DFT results

At the hybrid DFT (HSE06) level, interstitial C near the interface of SiO2 on the polar faces of 4H-SiC (6.8 Å into the 4H-SiC from interface 1, the Si face, (0001), of 4H-SiC against SiO2, bonded to 1 C + 2 Si at charge +2, bonded to 1 C + 3 Si at charge -2) (remark: one site in one model; this method missed its lab check) shows an A$_{iso}$(C$\bar{1}$3) at the site of maximum spin density, q = +1 of 18.6 MHz.